Simulation summary

| crystal | system | method | result |
|---|---|---|---|
| intermediate of the gas-phase ligand exchange Rh(CH2CHCHCH2)Cp + Al(CH3)3 → Rh(CH2CHCHCH2)(CH3) + Al(CH3)2Cp | in the singlet state, with the new bonds and those yet to be cleaved | ωB97X-D3(BJ) | Rh–C distance (bond broken in the reaction) 2.34 Å; Rh–C Mayer BO (bond cleaved in the reaction) 0.83; Al–C distance (bond broken in the reaction) 2.21 Å; Al–C Mayer BO (bond cleaved in the reaction) 0.41; rhodium–carbon distance for the bond that the reaction forms 2.15 Å; Mayer bond order of the Rh–C bond formed in the reaction 0.71 |
| intermediate of the gas-phase ligand exchange Rh(cod)Cp + Al(CH3)3 → Rh(CH3)(cod) + Al(CH3)2Cp | singlet, with both the old and the new bonds; cod: 1,5-cyclooctadiene | ωB97X-D3(BJ) | Rh–C distance (bond broken in the reaction) 2.30 Å; Rh–C Mayer BO (bond cleaved in the reaction) 0.72; Al–C distance (bond broken in the reaction) 2.13 Å; Al–C Mayer BO (bond cleaved in the reaction) 0.54; rhodium–carbon distance for the bond that the reaction forms 2.19 Å; Mayer bond order of the Rh–C bond formed in the reaction 0.59 |
| intermediate of the gas-phase ligand exchange Rh(CH2CHCHCH2)Cp + AlCl3 → Rh(CH2CHCHCH2)Cl + AlCpCl2 | in the singlet state, with the new bonds and those yet to be cleaved | ωB97X-D3(BJ) | Rh–C distance (bond broken in the reaction) 2.33 Å; Rh–C Mayer BO (bond cleaved in the reaction) 0.77; Al–Cl distance (bond broken in the reaction) 2.20 Å; Al–Cl Mayer BO (bond cleaved in the reaction) 0.74; rhodium–chlorine distance for the bond that the reaction forms 2.42 Å; Mayer bond order of the Rh–Cl bond formed in the reaction 0.51 |
| transition state of the gas-phase protolysis Rh(C2H4)2Cp + HI → Rh(C2H4)2I + CpH | along the singlet reaction coordinate | ωB97X-D3(BJ) | breaking Rh–C bond length 2.20 Å; Mayer bond order of the breaking Rh–C bond 1.90; breaking H–I bond length 2.20 Å; Mayer bond order of the breaking H–I bond 0.39; r(Rh–I) for the bond being formed 3.88 Å; Rh–I Mayer bond order (forming bond) 0.10 |
| transition state of the gas-phase protolysis Rh(C2H4)2Cp + N2H4 → Rh(NH2NH)(C2H4)2 + CpH | along the singlet reaction coordinate | ωB97X-D3(BJ) | breaking Rh–C bond length 2.42 Å; Mayer bond order of the breaking Rh–C bond 0.64; breaking H–N bond length 1.54 Å; Mayer bond order of the breaking H–N bond 0.22; r(Rh–N) for the bond being formed 2.01 Å; Rh–N Mayer bond order (forming bond) 0.74 |
| transition state of the gas-phase silylation Rh(C2H4)2Cp + SiH4 → Rh(C2H4)2(SiH3) + CpH | step 1 of the 2-step path with 2S+1 = 1 | ωB97X-D3(BJ) | Rh–C distance (bond broken in the reaction) 2.26 Å; Rh–C Mayer BO (bond cleaved in the reaction) 1.41; H–Si distance (bond broken in the reaction) 1.51 Å; H–Si Mayer BO (bond cleaved in the reaction) 0.81; rhodium–silicon distance for the bond that the reaction forms 2.85 Å; Mayer bond order of the Rh–Si bond formed in the reaction 0.23 |
| the transition state of the gas-phase protolysis Rh(CH2CHCH2)(CO)2 + HI → RhI(CO)2 + CH3CHCH2 | singlet path, step 1 of 2 | ωB97X-D3(BJ) | Rh–C distance (bond broken in the reaction) 2.13 Å; Rh–C Mayer BO (bond cleaved in the reaction) 1.84; H–I distance (bond broken in the reaction) 1.87 Å; H–I Mayer BO (bond cleaved in the reaction) 0.48; rhodium–iodine distance for the bond that the reaction forms 2.76 Å; Mayer bond order of the Rh–I bond formed in the reaction 0.57 |
| intermediate of the gas-phase ligand exchange Rh(cod)Cp + AlCl3 → Rh(cod)Cl + AlCpCl2 | singlet, with both the old and the new bonds; cod: 1,5-cyclooctadiene | ωB97X-D3(BJ) | Rh–C distance (bond broken in the reaction) 2.38 Å; Rh–C Mayer BO (bond cleaved in the reaction) 0.64; Al–Cl distance (bond broken in the reaction) 2.20 Å; Al–Cl Mayer BO (bond cleaved in the reaction) 0.75; rhodium–chlorine distance for the bond that the reaction forms 2.42 Å; Mayer bond order of the Rh–Cl bond formed in the reaction 0.50 |